First-principles data

BaPt4Sb6 in C2/c, #15, 121Sb Mössbauer spectroscopy by r²SCAN+rVV10 -> average Mössbauer isomer shift (IS) referenced to InSb 0.33 mm/s
Sr2Ag4SnSb3 in P-4m2, 121Sb Mössbauer spectrum by r²SCAN+rVV10 -> average Mössbauer isomer shift (IS) referenced to InSb 0.58 mm/s
Sr2Rh3PdSb4 in P-4m2, #115, 121Sb Mössbauer spectroscopy by r2SCAN meta-GGA -> average Mössbauer isomer shift (IS) referenced to InSb 1.43 mm/s
Ba5Sb2O2 in P4/mmm, 121Sb Mössbauer spectrum by r²SCAN+rVV10 -> average Mössbauer isomer shift (IS) referenced to InSb 1.27 mm/s
BaAgSb in R3m, #160, 121Sb Mössbauer spectroscopy by r²SCAN+rVV10 -> average Mössbauer isomer shift (IS) referenced to InSb 1.22 mm/s
TlSbSe2 in P21/m, #11, 121Sb Mössbauer spectroscopy by r²SCAN+rVV10 -> average Mössbauer isomer shift (IS) referenced to InSb -5.79 mm/s
Rb3SnBiSb2 in Cm, #8, 121Sb Mössbauer spectroscopy by r²SCAN+rVV10 -> average Mössbauer isomer shift (IS) referenced to InSb -0.82 mm/s
SrCa3La2Sb2O12 in P1, #1, 121Sb Mössbauer spectroscopy by r2SCAN meta-GGA -> average Mössbauer isomer shift (IS) referenced to InSb 8.21 mm/s
CaAuSb in R3m, #160, 121Sb Mössbauer spectroscopy by r²SCAN+rVV10 -> average Mössbauer isomer shift (IS) referenced to InSb 0.95 mm/s
beta-SbO2 in C2/c, 121Sb Mössbauer spectrum by r2SCAN meta-GGA -> average Mössbauer isomer shift (IS) referenced to InSb 1.15 mm/s
Y3ZrSb5 in P63/mcm, #193, 121Sb Mössbauer spectroscopy by r²SCAN+rVV10 -> average Mössbauer isomer shift (IS) referenced to InSb 0.25 mm/s
NiPd3Sb8 in R-3, 121Sb Mössbauer spectrum by r2SCAN meta-GGA -> average Mössbauer isomer shift (IS) referenced to InSb -1.11 mm/s
Ba7Al4Sb9 in Pmmn, 121Sb Mössbauer spectrum by r²SCAN+rVV10 -> average Mössbauer isomer shift (IS) referenced to InSb 0.70 mm/s
La5BiSb4 in R-3m, #166, 121Sb Mössbauer spectroscopy by r²SCAN+rVV10 -> average Mössbauer isomer shift (IS) referenced to InSb 1.06 mm/s
Rb3NaAg2Sb2 in Pm, #6, 121Sb Mössbauer spectroscopy by r²SCAN+rVV10 -> average Mössbauer isomer shift (IS) referenced to InSb 0.97 mm/s
Li2Sb4S7 in P-1, #2, 121Sb Mössbauer spectroscopy by r²SCAN+rVV10 -> average Mössbauer isomer shift (IS) referenced to InSb -5.67 mm/s
Ba2Pd3ZnSb4 in P-4m2, #115, 121Sb Mössbauer spectroscopy by r²SCAN+rVV10 -> average Mössbauer isomer shift (IS) referenced to InSb 0.18 mm/s
Bi2Sb2Po3Se3 in R3m, #160, 121Sb Mössbauer spectroscopy by r²SCAN+rVV10 -> average Mössbauer isomer shift (IS) referenced to InSb -6.15 mm/s
Sr3AlSb3 in Cmce, #64, 121Sb Mössbauer spectroscopy by r²SCAN+rVV10 -> average Mössbauer isomer shift (IS) referenced to InSb 1.26 mm/s
Mg4Ni5Sb4 in R3m, #160, 121Sb Mössbauer spectroscopy by r2SCAN meta-GGA -> average Mössbauer isomer shift (IS) referenced to InSb 2.13 mm/s
MgSb4Se7 in C2/m, #12, 121Sb Mössbauer spectroscopy by r²SCAN+rVV10 -> average Mössbauer isomer shift (IS) referenced to InSb -6.61 mm/s
Ba8Sb5S in I-4, #82, 121Sb Mössbauer spectroscopy by r²SCAN+rVV10 -> average Mössbauer isomer shift (IS) referenced to InSb 0.93 mm/s
Sr2Cu3ZnSb4 in P-4m2, #115, 121Sb Mössbauer spectroscopy by r2SCAN meta-GGA -> average Mössbauer isomer shift (IS) referenced to InSb 0.31 mm/s
Sc6Mn2Sb in Immm, 121Sb Mössbauer spectrum by r2SCAN meta-GGA -> average Mössbauer isomer shift (IS) referenced to InSb 1.65 mm/s
Ba2La4Sb3O2 in I4/mmm, #139, 121Sb Mössbauer spectroscopy by r²SCAN+rVV10 -> average Mössbauer isomer shift (IS) referenced to InSb 1.43 mm/s
BaPdZnSb2 in P4/nmm, #129, 121Sb Mössbauer spectroscopy by r²SCAN+rVV10 -> average Mössbauer isomer shift (IS) referenced to InSb 0.32 mm/s
FePd3Sb8 in R-3, #148, 121Sb Mössbauer spectroscopy by r2SCAN meta-GGA -> average Mössbauer isomer shift (IS) referenced to InSb -1.08 mm/s
Y4Cu2AuSb8 in I-42m, 121Sb Mössbauer spectrum by r2SCAN meta-GGA -> average Mössbauer isomer shift (IS) referenced to InSb -0.22 mm/s
Ca2IrSb2 in C2/m, #12, 121Sb Mössbauer spectroscopy by r²SCAN+rVV10 -> average Mössbauer isomer shift (IS) referenced to InSb 1.09 mm/s
CuSb6O8(SO4)2 in P-1, #2, 121Sb Mössbauer spectroscopy by r²SCAN+rVV10 -> average Mössbauer isomer shift (IS) referenced to InSb -5.43 mm/s
Ca5Sb4 in Cmce, #64, 121Sb Mössbauer spectroscopy by r²SCAN+rVV10 -> average Mössbauer isomer shift (IS) referenced to InSb 1.14 mm/s
FeSb3(PO4)4 in Pm, #6, 121Sb Mössbauer spectroscopy by r2SCAN meta-GGA -> average Mössbauer isomer shift (IS) referenced to InSb -8.40 mm/s